First-principles data

Crystal; Case; Theory; Remark; Result
surface reaction HI(ads) → H(ads) + I(ads) on tetragonal WSi2(112) (Si-terminated, O precoverage 14.5 nm⁻²); 1.24 nm² cell; optB88-vdW//rev-vdW-DF2; "the same calculation in rev-vdW-DF2 missed its lab check on clean surfaces' barriers; the surface itself rearranges; the layer rearranges into a lower form than its reference; the layer has a lower arrangement that the search missed; the barrier may be too high, as the path starts above the reactants' lowest state; the layer rearranges into a higher form than its reference, and a lower one may exist; may include a further rebuilding of the surface"; reverse barrier height, Eb,rev, from products at infinite separation on the surface 2.89 eV
dissociation of adsorbed Si3H8 into adsorbed SiH3SiH2SiH2 and H on Co/Si-terminated CoSi(100) with 8.5 preadsorbed Cl atoms per nm²; 1.17 nm² cell; RPBE//rev-vdW-DF2; "the surface itself rearranges; the layer rearranges into a higher form than its reference, and a lower one may exist"; "reverse barrier height, Eb,rev, from products at infinite separation on the surface 0.27 eV; ETS relative to the gas-phase reactant 2.08 eV"
SiH3CH3(ads) → SiH2CH3(ads) + H(ads) on TaSi2(10-12) (Si termination, Br precoverage 7.9 nm⁻²); 1.53 nm² cell; optB88-vdW//rev-vdW-DF2; "the same calculation in rev-vdW-DF2 missed its lab check on clean surfaces' barriers; the surface itself rearranges; the layer rearranges into a higher form than its reference, and a lower one may exist; the layer has a lower arrangement that the search missed; may include a further rebuilding of the surface; only an estimate, as no saddle converged"; reverse barrier height, Eb,rev, from products at infinite separation on the surface 0.95 eV